[r²SCAN+rVV10] LaAl3Br12 [P3_121]: number of electrons in occupied 5d states per La atom = 1.6, number of electrons in occupied 4f states per La atom = 0.2, La 4f-band center vs. VBM (occupied states) = -1.61 eV, number of electrons in occupied 3p states per Al atom = 1.5, number of electrons in occupied 4p states per Br atom = 5.3, Br 4p-band center vs. VBM (occupied states) = -1.70 eV
[r2SCAN] Y4B3C4 [P-1]: real dielectric function ε1(633 nm) = 7.0, absorptive part ε2 of the complex permittivity for 633 nm light = 8.9
[r2SCAN] V4P2N [Pbam]: real dielectric function ε1(633 nm) = -1.1, absorptive part ε2 of the complex permittivity for 633 nm light = 26
[r2SCAN] LaMgAg2In2 [P-3m1]: mean Bader charge on lanthanum atoms = 1.46 e, mean Bader charge on magnesium atoms = 1.53 e, mean Bader charge on silver atoms = -0.99 e, mean Bader charge on indium atoms = -0.50 e
[r2SCAN] MgSbF6 [R-3]: electric field gradient (EFG) Vzz at magnesium nuclei = -0.144 ×10²¹ V/m², Mg quadrupolar asymmetry parameter ηQ = 0.03, Mg quadrupolar coupling constant CQ (absolute value) = 0.691 MHz, max. NQR freq. (Mg) = 0.207 MHz, electric field gradient (EFG) Vzz at antimony nuclei = -1.03 ×10²¹ V/m², Sb quadrupolar asymmetry parameter ηQ = 0.02
[r²SCAN+rVV10] K2AuInI6 [R3]: number of electrons in occupied 3p states per K atom = 6.0, K 3p-band center vs. VBM (occupied states) = -13.18 eV, number of electrons in occupied 5d states per Au atom = 9.8, Au 5d-band center vs. VBM (occupied states) = -2.55 eV, number of electrons in occupied 5s states per In atom = 1.1, In 5s-band center vs. VBM (occupied states) = -5.69 eV
[r2SCAN] MnRh6Al5 [Cmmm]: density of states at the Fermi energy = 0.15 per eV per atom
[r2SCAN] Sm2Co3Ga9 [Cmcm]: elastic constant C44 = 80.1 GPa, elastic constant C55 = 78.8 GPa, elastic constant C66 = 67.7 GPa
[r2SCAN] Pd6PtSi [R-3]: imaginary part of the dielectric constant due to interband transitions at 3 eV = 11, imaginary part of the dielectric constant due to interband transitions at 5 eV = 5.5
[r²SCAN+rVV10] PbHgIn2I4 [C2/m]: conduction-band density-of-states effective mass = 0.54 mₑ, NC (300 K) = 1e+19 cm⁻³, energy difference between the first and second conduction bands = 0.84 eV, valence-band hole effective mass = 0.47 mₑ, valence-band density-of-states effective mass = 1.0 mₑ, Nv at 300 K = 2.6e+19 cm⁻³
[r2SCAN] Ti3RhPt2 [P4/mmm]: d ln μ/d ln V of the magnetic moment μ = 0.87, B = 206 GPa
[r2SCAN] Mg8Ag6Zn [R-3]: average volume of magnesium atoms by Bader partitioning = 8.2 Å^3, average volume of silver atoms by Bader partitioning = 37.0 Å^3, average volume of zinc atoms by Bader partitioning = 17.6 Å^3